Simulation summary

With a collision-limit estimate on r²SCAN-D4//PBE0-D3(BJ), we obtain for the gas-phase reaction SiMe3 → SiMe2 + Me (remark: not checked against measurements) an upper-limit estimate of log10(k∞ / s⁻¹) at T = 200 °C of -12.3, an upper-limit estimate of log10(k∞ / s⁻¹) at T = 300 °C of -7.0 and an upper-limit estimate of log10(k∞ / s⁻¹) at T = 400 °C of -3.3.